Calculated properties

[r²SCAN] wurtzite-kesterite copper zinc silicon sulfide, +1% uniaxial strain along [100]: d_max from Zn to its first coordination shell = 2.351 Å, mean strain normal to the load axis = -0.239 %